Computed values

| formula | case | method | remark | result |
|---|---|---|---|---|
| Si substitution for Mo at the (103)[010] symmetric tilt GB in C11b-type MoSi$_{2}$ | one antisite atom per 0.99 nm² | r2SCAN | not checked against measurements | solute binding energy at the most stable site relative to a substitutional site in bulk MoSi$_{2}$, negative if bound -0.86 eV |
| As substituting for Si at the coincidence interface of tetragonal MoSi2(110) with bcc Ta(110) | substituting on the most compressed Si site, one solute atom per 1.06 nm², matched at 3:7 surface cells, rotated by 24.7°, Ta strained by 1.4% and -3.1% | r2SCAN | not checked against measurements; an idealized interface, with no sites tried inside the Ta | ΔE$_{seg}$ from a substitutional site in bulk MoSi$_{2}$ (negative = attractive) -0.24 eV |
| Al atom replacing Mo at the coincident-lattice interface between tetragonal MoSi$_{2}$(110) and the (001) face of TiN | substituting on the most open Mo site, one solute atom per 1.06 nm², matched at 6:12 surface cells, rotated by 1.7°, TiN strained by 2.7% and -3.8% | r2SCAN | not checked against measurements; an idealized interface, with no sites tried inside the TiN; the solute has traded sites with a host atom; the solute relaxes over 1 Å off that site | ΔE$_{seg}$ from a substitutional site in bulk MoSi$_{2}$ (negative = attractive) -2.49 eV |